Simulation summary

compound, symmetry, case, method, D(E) averaged from about 0.2 eV below to about 0.2 eV above E_F [states/eV per atom]
NbTiSr2O6, P4/mmm, -2% (001) biaxial strain, rev-vdW-DF2, 0.193